Calculated properties

| crystal | symmetry | method | calculated band gap [eV] |
|---|---|---|---|
| CaZnAsF | P4/nmm | HSE06 | 1.94 |
| Ba3CaLa2Cu6O13 | #8 | HSE06 | 2.47 |
| LaRh3Sb2 | #12 | r2SCAN | 0.00 |
| MnPuI6 | #162 | r2SCAN+U+rVV10 | 0.41 |
| CaPdGe | P-6m2 | HSE06 | 0.00 |
| YPd2Au3 | #44 | HSE06 | 0.00 |
| CsKCaI4 | #107 | HSE06 | 4.64 |
| Eu2SI | R-3m | HSE06 | 0.00 |